DFT results

crystal; space group; functional; result
C3H5N5O3Zn; Cc, #9; HSE06; "electronic permittivity 2.72; refractive index 1.65; birefringence 0.227; reflectance below the gap 0.060; electronic polarisability 13.9 Å³ per formula unit"
Bi2O5Sr2; P21/c, #14; r2SCAN; "electronic permittivity 4.69; ionic permittivity 21.6; refractive index 2.17; birefringence 0.267; reflectance below the gap 0.136; electronic polarisability 20.3 Å³ per formula unit"